Calculated properties

According to HSEsol, 2H-elemental silver (+2% biaxial strain in the (11-20) plane, other dimensions held) (remark: without LO-TO splitting) has a highest-frequency Γ mode without LO–TO splitting of 156 cm⁻¹. At the PET-OMat-S (machine-learned potential) level, In4Al2PSb5 (P3m1, #156) (-3% biaxial strain in the (0001) plane) (remark: without LO-TO splitting) shows a highest-frequency Γ mode without LO–TO splitting of 315 cm⁻¹. At the r²SCAN level, wurtzite BeO (P63mc) (at 4 GPa) (remark: without LO-TO splitting) shows a highest-frequency Γ mode without LO–TO splitting of 902 cm⁻¹. In the lab, BeO (bromellite, P63mc) at ambient pressure shows a highest zone-centre phonon of 1097 cm⁻¹ (Raman). At the r2SCAN+D3(BJ) level, SnPt2S2Se4 (Cm, #8) (remark: without LO-TO splitting) shows a highest-frequency Γ mode without LO–TO splitting of 307 cm⁻¹. At the PET-MAD-S 1.6 (machine-learned potential) level, CaPtAl (P4/nmm, #129) (remark: without LO-TO splitting) shows a highest-frequency Γ mode without LO–TO splitting of 318 cm⁻¹. At the PBEsol level, SrZnGa2Sn (Imm2, #44) (remark: without LO-TO splitting) shows a highest-frequency Γ mode without LO–TO splitting of 229 cm⁻¹. At the r²SCAN level, Ir5Au (P4/mmm) (remark: without LO-TO splitting) shows a highest-frequency Γ mode without LO–TO splitting of 200 cm⁻¹. At the r²SCAN level, Cs2RbAsF6 (Fm-3m) (remark: without LO-TO splitting) shows a highest-frequency Γ mode without LO–TO splitting of 480 cm⁻¹.